| Formula | Symmetry | Case | Functional | Remark | Result |
|---|---|---|---|---|---|
| amorphous multicomponent oxide with In, Ga and Zn cations in a mole ratio of 2:1:3 | - | O atom (neighbours Zn at 1.93 Å (which has 4 O), Zn at 2.01 Å (3 O), Ga at 2.02 Å (4 O), Zn at 2.02 Å (4 O); 2.64 Å from the defect) at an O vacancy (charge 0; the missing O was bonded to 2 In, 1 Ga and 1 Zn; nearest metals In at 1.7 Å, Zn at 1.9 Å, Ga at 2.1 Å, In at 2.7 Å and Zn at 3.7 Å) | LAK on r²SCAN geometries | such values missed their lab check; a learned potential made the glass; the sign means little, as η is near 1 | C_Q (e²qQ/h) of ¹⁷O -1.71 MHz; asymmetry η_Q of the quadrupole coupling tensor 0.92 |
| vacant O site near the boundary between non-crystalline HfO2 and non-crystalline In2O3 | - | distance to interface 1 = 5.0 Å, in a-In2O3, In coordination number 4 | TASK | one site in one model; one charge is only metastable; the glass itself may hold the carrier; the defect moves or rebonds away from this site; not converged with the cell's size; a lower structure may be missing; the same calculation in HSE06 missed its lab check | (+2/0) charge transition level above the VBM of amorphous In2O3 2.39 eV |
| atomic boron incorporated interstitially just below the (110)-oriented Rh surface | - | B areal density 1.6 nm⁻², energetically preferred site in the top 2.15 Å of the solid | rev-vdW-DF2 | this method missed its lab check on pure metals; a host atom moved far off its site | E_abs = E(host + B) − E(host) − [E(BH3, gas) − 3/2 E(H2, gas)] -1.35 eV; E_rel with respect to B_ads 0.46 eV |
| gaseous BCpMe2 | - | name: (cyclopentadienyl)dimethylborane | binary-encounter-Bethe (BEB) theory on G0W0 levels//ωB97X-D3(BJ) | not checked against measurements | electron energy E_max at peak ionization cross section 70 eV |
| cubic InAl3As4 | P-43m, cubic | cobalt at the indium position (CoIn), ordered alloy | r2SCAN meta-GGA | - | unpaired-spin count for q = +1 1; unpaired-spin count for q = -1 3; Co local moment for q = +1 (PAW sphere) 1.46 μB; Co local moment for q = -1 (PAW sphere) 2.29 μB |
| Ca/Sn co-doped rocksalt AlN with 12.5% Ca and 12.5% Sn on the cation sites | - | cell and ions relaxed to zero stress, single Al36Ca6Sn6N48 SQS cell | r2SCAN meta-GGA | not checked against measurements | unit-cell parameter a 4.245 Å |
| the first intermediate in the aqueous cleavage of the Si-N bond of SiF3-NHSiH3 (a cluster model of silicon nitride) by HF2⁻ | - | 6 further explicit waters, etchant at 1 mol/L, associative path; at this point: adduct | B3LYP-D4/C-PCM | - | d(Si–N) for the bond to the leaving group 1.726 Å; Si-O bond length (entering group) 1.731 Å; angle subtended at the central atom by the added group and the leaving group 124 deg |
| BiSbTe3 | P2/m | interstitial Li, an ordered alloy | r²SCAN+rVV10 | - | QTAIM charge of the Li atom with the defect in the +1 charge state 0.89 e |
| fluorinated wurtzite ZnO(10-10), with 11.9 F per nm² | - | O atom (bonded to C, and to Zn of the surface) of intact adsorbed HCOOH, coverage 0.75 per nm² | r²SCAN ΔSCF on r²SCAN+rVV10 geometries | its lab check passed, but had no case like this; the surface is metastable, as it has a lower form; at best metastable, as a reacted form is lower | O 1s binding energy (referenced to the vacuum level of the adsorbate-free surface, calibrated to one measured line) 539.20 eV; binding energy offset of the oxygen 1s photoemission peak from the substrate's own peak 2.03 eV; O 1s CLS in the initial-state approximation, relative to the substrate peak 0.37 eV; O 1s XPS shift due to final-state effects, measured from the substrate's own peak 1.66 eV |
| bixbyite In2O3 | Ia-3, cubic | cadmium at the indium position (CdIn), In(C2) site, q = -1, without phonon-carrier scattering, n_def = 1e20 cm⁻³ | r²SCAN + T-matrix and Boltzmann transport | this method missed its lab check on dopants that give free carriers | ⟨τ_ph-def⁻¹⟩ at 0.5 THz (mass difference only) 6.9e-06 ns⁻¹; ⟨τ_ph-def⁻¹⟩ at 1 THz (mass difference only) 0.00011 ns⁻¹; ⟨τ_ph-def⁻¹⟩ at 1.5 THz (mass difference only) 0.00061 ns⁻¹; ⟨τ_ph-def⁻¹⟩ at 2 THz (mass difference only) 0.0022 ns⁻¹; ⟨τ_ph-def⁻¹⟩ at 3 THz (mass difference only) 0.017 ns⁻¹; ⟨τ_ph-def⁻¹⟩ at 4 THz (mass difference only) 0.054 ns⁻¹ |
| gas-phase dissociative ionization e⁻ + InH2(SMe) → InH2 + SMe⁺ (rearranged) + 2 e⁻ | - | - | r²SCAN-D4//ωB97X-D3(BJ) | not checked against measurements | thermochemical onset at 0 K 10.98 eV |
| amorphous ternary oxide containing indium and zinc in a mole ratio of 1 to 2 | - | O atom (bonded to 4 Zn; to 1 In and 3 Zn without the defect; 2.72 Å from the defect) at interstitial H (charge -1; as a hydroxyl; nearest metals Zn at 2.5 Å, Zn at 2.6 Å, Zn at 2.7 Å, Zn at 2.8 Å and Zn at 2.9 Å) | r2SCAN meta-GGA | such values missed their lab check; a learned potential made the glass; it may ionize in a larger cell; metals trap two of the electrons, and in HSE06 such forms are almost never as stable as charge +1; includes a lasting rearrangement of the glass; the sign means little, as η is near 1 | C_Q (e²qQ/h) of ¹⁷O 3.35 MHz; asymmetry η_Q of the quadrupole coupling tensor 0.91 |
| beta-Ga2O3 | C2/m, monoclinic | beryllium–indium defect pair (BeGa–InGa), charge +1, spin 1, on the Ga site with 4 O at a mean 1.84 Å and the Ga site with 6 O at a mean 2.00 Å, about C1 symmetry, nucleus: In with 6 O at 2.06 to 2.26 Å, part of the defect, 2.26 Å from the atom with the most spin | r²SCAN on HSE06 geometries | - | C_Q(¹¹⁵In) 207 MHz; atomic spin population (Voronoi partitioning) -0.004 electrons |
| SnO2 (rutile, P4₂/mnm, clean (110) surface) | - | ligand transfer O* + Hacnac → O-H* + acnac* (acnac = 4-iminopent-2-en-2-olate), which hands acnac to a top Sn atom (originally bonded to 5 O), cell area 1.29 nm² | r²SCAN+rVV10 | not checked against measurements; sensitive to the slab's thickness | pre-reaction adsorption energy, negative for a bound state -2.78 eV; reaction energy from the separated reactants to the product -3.03 eV |
| Li at the Cu(111)/Ru(0001) coincidence interface | - | one solute atom per 0.72 nm², with Ru strained -2.7% and -2.7% to fit a 13:12 surface-cell match at 16.1° rotation | GGA-PBEsol | not checked against measurements; an idealized interface, with no sites tried inside the Ru | solute binding energy at the most stable site relative to a substitutional site in bulk Cu, negative if bound -0.13 eV |
| hydroxylated (-111) face of monoclinic-phase ZrO2 with bridge-bonded OH at an areal density of 4.5 nm⁻² | - | band of the O-H stretch of hydrogen-bonded OH bonded to two Zr (one mode per cell) at the reacting site before the step O-H* + O-HfCl3* → (O)2HfCl2* + HCl (earlier: HfCl4 binds at O-H and loses Cl as HCl), simulation cell of 1.3 nm² | GGA-PBEsol | not checked against measurements | IR intensity per cell from the dynamic dipole normal to the surface 59 km/mol |
| hydroxylated α-cristobalite SiO2(101) (single silanols, 4.9 OH/nm²) | - | gain peak (mostly the O-H stretch of weakly hydrogen-bonded OH bonded to Si) in the infrared difference spectrum (after less before, reacting groups only, field normal to the surface, 20 cm-1 line width) of the step O-H* + HfCl4 → O-HfCl3* + HCl, simulation cell of 1.6 nm² | r²SCAN+rVV10 | such values missed their lab check in r2SCAN+rVV10; the product may have lower forms | wave number (harmonic) 3777 cm-1 |
| an O vacancy holding one H in amorphous Sn-Zn oxide (Sn:Zn = 1:1) | - | Fermi level at the conduction band minimum, against ½O2 and ½H2 | DD-PBE0 | a learned potential made the glass; not checked against measurements | standard deviation of the site-dependent formation energy for the charge state q = +1 0.54 eV |
| amorphous phase of InGaZnO4 (3 K/ps quench) | - | Ga atom (bonded to 4 O; 3.89 Å from the defect) at an O vacancy holding one H (charge -1; as H on metal; the missing O was bonded to 2 In and 1 Zn; nearest metals In at 1.8 Å, In at 1.9 Å, Zn at 2.2 Å, Ga at 3.3 Å and Zn at 3.5 Å) | r2SCAN meta-GGA | not checked against measurements; a learned potential made the glass; it may ionize in a larger cell; metals trap two of the electrons, and in HSE06 such forms are almost never as stable as charge +1; without the cell's charged background, about 0.2 eV higher per unit of positive charge; with the core hole its sign may differ | initial-state Ga 1s core-level binding energy shift relative to the Ga average in the defect-free film -0.52 eV; Ga 1s BE shift (initial state only, same atom, defective minus pristine) 0.04 eV |
| (110) face of bare molybdenum | - | ordered monolayer of the sulfonic acid C6H6O3S (R-SO3H → RSO3* + ½ H2, R = phenyl), molecular coverage 4.09 nm⁻², 2 per periodic cell | r²SCAN+rVV10 on rev-vdW-DF2 geometries | not checked against measurements | average reaction energy per adsorbate (uncoated surface and gas as reference, negative = favourable) -3.10 eV; work function of the surface without the monolayer 4.77 eV |
| CH2CN on Al/Ru-terminated RuAl(110) | - | - | r²SCAN+rVV10//rev-vdW-DF2 | the same calculation in rev-vdW-DF2 missed its lab check; the slab's lower magnetic state isn't used | formation energy E_f with respect to gaseous CH4, NH3 and H2 2.52 eV |
| polar orthorhombic (Pca21) HfO2 with Mg on 3.12% of the cation sites, compensating vacancies on 1.56% of the O sites and uncompensated vacancies on 1.56% of the O sites | - | stress-free, one quasi-random Hf31MgO62 cell, single domain, axis 1 the long one and 3 along the polarization as counted from fluorite | GGA-PBEsol | not checked against measurements | e33 -1.29 C m⁻²; e31 -1.30 C m⁻²; e32 -1.28 C m⁻²; e15 -0.20 C m⁻²; e24 0.69 C m⁻² |
| cerium-doped R3m InGaZnO4 with a dopant concentration of 1.4×10²¹ cm⁻³ (11.1% of the indium sites) | - | layered Ga/Zn ordering, periodically repeated neutral impurities, r2SCAN lattice of the pure host crystal, spin-orbit coupling not included | r2SCAN meta-GGA | not checked against measurements; dopant states pin the Fermi level, so the carrier count is an estimate | E_F relative to the CB edge (undoped host, rigid bands, equal number of added electrons) 0.764 eV; density of states at E_F with the host bands unperturbed and E_F shifted to give the same electron concentration 1.1e+21 per eV per cm³ |
| uncovered (110) surface of GeO2 with the rutile structure | - | ordered monolayer of the alcohol C10H5F17O (R-OH → RO* + H*, R = 1H,1H,2H,2H-perfluorodecyl, H* on a surface anion) | BEEF-vdW on rev-vdW-DF2 geometries | not checked against measurements; sensitive to the slab's thickness; a small difference, which magnifies errors; at one density or more, protons moved, so the layer isn't quite the equation's product | ΔE per added molecule (2.80 → 3.74 molecules/nm², ΔE < 0 favorable) -1.7 eV |